Task: estimate the DFT-HSE06 result for InGaAlAs3 [Cm].
Answer: volume 24.6 Å³/atom

Q: What does vdW-DF3-opt1 give for CsMg4PAs2 [P4/mmm] (1.5 GPa)?
A: The lowest optical phonon at the zone centre (negative if imaginary) is 57.12 cm⁻¹.

Task: estimate the DFT (LDA) result for Hf2PtAl3 [Cmmm].
Answer: density of states within about 0.2 eV of the Fermi level 0.536 states/eV per atom

Q: What does HISS+SOC give for TiIr7 [Fm-3m] ((001) in-plane biaxial strain of -1%)?
A: The density of states within about 0.2 eV of the Fermi level is 0.602 states/eV per atom, the energy relative to the unstrained cell is 6.024 meV/atom and the mean in-plane stress, positive in tension is -7.146 GPa.

Task: estimate the DD-RSH-CAM result for ZnIn2GeO6 [R-3] (cell parameters taken from ZnIn2SiO6).
Answer: calculated band gap 4.70 eV

Task: estimate the AM05 result for NaGeP [P63mc].
Answer: hole mass (harmonic mean over directions) 0.431 m_e

Q: What does GW (G₀W₀@HSE06) give for Au2BrI [P-421m] (+1% uniaxial strain along [110], other dimensions held)?
A: The calculated smallest direct gap is 2.855 eV.

Q: What does DFT (LDA) give for Zr4Ta3TiGe4 [I-42m]?
A: The density of states within about 0.4 eV of the Fermi level is 0.530 states/eV per atom.